Computed values

PBEsol predicts that orthorhombic CsNbS$_3$ (Amm2) has a formation energy of -1.05 eV/atom.
LDA predicts that tetragonal Zr$_2$TaIr (P4$_2$/mmc) has a formation energy of -0.47 eV/atom.
LDA predicts that trigonal Ti$_2$TaAlC$_2$ (P3m1) (remark: doubtful: it includes the strain energy of another functional's geometry) has a formation energy of -0.84 eV/atom.
AM05 gives orthorhombic In$_2$B$_3$P$_2$Sb$_3$ (Imm2) a formation energy of 0.26 eV/atom.
HSE06 gives KCd2AlS4 (I-42m) a formation energy of -1.02 eV/atom.
HSE06 gives cubic MgLa$_3$N (Pm$\bar{3}$m) a formation energy of -0.66 eV/atom.
PBEsol predicts that tetragonal ZrScRu$_2$Co$_4$C$_2$ (I4/mmm) has a formation energy of -0.33 eV/atom.
OFR2 gives Zn3Se2Te (Imm2) a formation energy of -0.65 eV/atom.
PBEsol gives trigonal Mg$_6$Ir$_2$Cu (P$\bar{3}$m1) a formation energy of -0.19 eV/atom.
SCAN gives MgCdHg2Te4 (Cm) (remark: doubtful: it includes the strain energy of another functional's geometry) a formation energy of -0.44 eV/atom.
PBEsol gives monoclinic BePbSn$_2$Te$_4$ (P2/m) a formation energy of -0.12 eV/atom.
PBEsol gives monoclinic SrNbF$_7$ (P2$_1$/m) a formation energy of -3.46 eV/atom.